compound & symmetry & system & functional & calculated band gap [eV] \\
\hline
GeIrPdSiTi2 & P21 & superlattice, 2/2 stacking & hybrid DFT (HSE06) & 0.00 \\
Mg2Ga2S5 & - & sheet, two layers, parallel, S over S & HISS & 3.00 \\